DFT results

| Formula | Space group | Case | Method | Remark | Result |
|---|---|---|---|---|---|
| PbSnTe2 | R-3m | - | r²SCAN+rVV10 | - | crystallographic density D_x 7.31 g/cm³; crystal binding energy relative to isolated atoms 3.28 eV per atom |
| Be4MgS5 | I-4 | temperature: 300 | Boltzmann equation in r²SCAN+rVV10 | - | r²SCAN+rVV10 κ_l,avg at T = 300 K 34.5 W/m·K; 300 K lattice thermal conductivity (LTC) in the lowest-κ direction from r2SCAN Boltzmann transport calculations 33.89 W/m·K; ratio of κ_L in the most conductive direction to that in the least conductive at 300 K (Boltzmann transport, r²SCAN) 1.03; mean relative phonon linewidth at 300 K (BTE, r2SCAN) 0.53 %; relative coherence contribution to the lattice thermal conductivity at 300 K (BTE, r2SCAN) 0.60 % |
| Co2Te2Tl | Cmmm | - | r2SCAN | - | net magnetic moment μ 0.0 Bohr magnetons per atom |
| Ag5Br2Cl4 | R-3m | - | rev-vdW-DF2 | - | crystallographic density D_x 5.12 g/cm³; formation energy ΔE_cp relative to the most competing phases 32 meV atom⁻¹; density of states at the Fermi level 0.88 per eV per atom |
| mercury pyroantimonate | C2/c | - | r2SCAN | - | ΔE_f -1.2 eV per atom |
| C4MgSc2 | P2/m | - | r2SCAN | - | volume 12 Å³ per atom |
| Be2Ga2O5 | Ima2 | (1 0 1) facet | r2SCAN | may be polar | surface energy 1.3 J/m² |
| FeLiRhSi3 | P-3m1 | - | r²SCAN with spin-orbit coupling | - | energy gap at the r²SCAN level with spin–orbit interaction 0.00 eV |
| BeRu4Si2 | Pnma | - | r2SCAN | - | modulus of rigidity (G) 107 GPa; Young's modulus (Y) 283 GPa |
| La2Pd4Al5 | Fmmm | - | phonons alone in r²SCAN, at 300 K | - | electron MFP at 300 K (r²SCAN, incl. SOC correction if any) 6.6 nm; ρ_ph(300 K) 32.63 micro-ohm cm |
| CuSi2Y | Cmcm | (1 3 1) facet | r²SCAN+rVV10 | - | E_vac − E_F 4.4 eV |
| Br2Ca2Te | R3m | - | HSE06+D3 | - | calculated bandgap 2.8 eV |